Ag2NaPS4 (space group P-421m)
functional: MACE-MPA-0+D3(BJ) (machine-learned potential)
formation energy: -0.5 eV/atom

AuInSb2 (space group P3m1)
functional: PBE
density: 7.027 g/cm³
mean distance to the nearest neighbour: 2.744 Å
lattice constant a: 4.386 Å
lattice constant c: 7.877 Å
mean distance from the Au site to its 4 nearest neighbours: 2.716 Å

InBSb2 (space group P3m1), pressurized to 4.5 GPa
functional: PBEsol
lattice constant a: 3.892 Å
lattice constant c: 7.138 Å
density: 6.545 g/cm³
mean distance to the nearest neighbour: 2.382 Å
shortest distance from Sb to its first shell of neighbours: 2.243 Å
longest distance from Sb to its first shell of neighbours: 2.340 Å

Bi3Pt2 (space group P63/mmc)
functional: PBEsol
lowest optical phonon at the zone centre (negative if imaginary): 27.16 cm⁻¹

TiWTe4 (space group Cm)
functional: rev-vdW-DF2
formation energy: -0.3 eV/atom

ferroelectric LiNbO3 (space group R3c)
functional: PBEsol
remark: doubtful
mean electron effective mass: 1.31 m_e

NiPdGeSi (space group P4mm), -0.8% (100) biaxial strain
functional: PET-OMat-S (machine-learned potential)
energy relative to the unstrained cell: 0.534 meV/atom
mean in-plane stress, positive in tension: -0.835 GPa

NbTiC2 (space group P4/mmm), +1.5% (001) biaxial strain
functional: PBE+SOC
density of states within about 0.2 eV of the Fermi level: 0.331 states/eV per atom
mean Fermi velocity: 6.314 10⁵ m/s

aluminium antimonide, (111)-plane biaxial strain: +2.4%, cell clamped out of plane
functional: HSE06@PBE
computed smallest direct gap: 1.661 eV
experimental value: unstrained AlSb (F-43m): smallest direct gap 2.3 eV (300 K)

PdFe2Ru (space group P4/mmm), +0.75% (100) biaxial strain
functional: MACE-MPA-0 (machine-learned potential)
remark: not the ground state
volume: 14 Å³/atom

Ni3CoGe2Si2 (space group Pmm2), uniaxial [010] strain of -3.6%
functional: PET-OMat-S (machine-learned potential)
remark: doubtful
energy relative to the unstrained cell: 1.282 meV/atom
uniaxial stress, positive in tension: -1.091 GPa

SnCaO2I2 (space group P4mm), pressurized to 2 GPa
functional: LDA
volume: 20 Å³/atom

AlGaMn4B4 (space group C2/m), +1.5% (010) biaxial strain
functional: revPBE
net magnetic moment: 0.2 μB/atom

WTaS2Te2 (space group Cm), uniaxial [010] strain of +1%
functional: r2SCAN+D3(BJ)
volume: 22 Å³/atom

NbTa2MoS8 (space group P-6m2)
functional: MS2
remark: doubtful
density of states within about 0.4 eV of the Fermi level: 0.480 states/eV per atom

ordered Zr0.5Ti0.5S2 (space group P21/m)
functional: HSE06
computed band gap: 1.3 eV